| Compound | Functional | Shortest adsorbate-to-substrate O–Rh bond distance [Å] | Shortest adsorbate-to-substrate C–Rh bond distance [Å] | Intramolecular O–C bond length of the adsorbed species [Å] | Longest C–C bond in the adsorbed species [Å] | Longest intra-adsorbate C-F bond length [Å] |
|---|---|---|---|---|---|---|
| CF<sub>3</sub>C(O)CC(CF<sub>3</sub>)O adsorbed on the Rh(111) surface | rev-vdW-DF2 | 2.07 | 2.13 | 1.27 | 1.55 | 1.36 |